titanium niobium vanadium nitride (Ti2NbVN4) (C2/m, monoclinic), (001)-plane biaxial strain: +3.6%; DFT-PBEsol; longest distance from Ti to its first shell of neighbours 2.202 Å; strain normal to the (001) plane -2.122 %
tungsten titanium oxide (WTiO4) (Cmmm, orthorhombic); DFT-PBE; longest distance from Ti to its first shell of neighbours 2.022 Å
SrPbTi2O6 (Pmm2), at 8 GPa; DFT-PBE; longest distance from Ti to its first shell of neighbours 1.972 Å; change in volume -14.04 %
TiW2NbO8 (P2/m), +3% biaxial strain in the (010) plane; DFT-PBEsol; longest distance from Ti to its first shell of neighbours 2.078 Å; strain normal to the (010) plane -2.188 %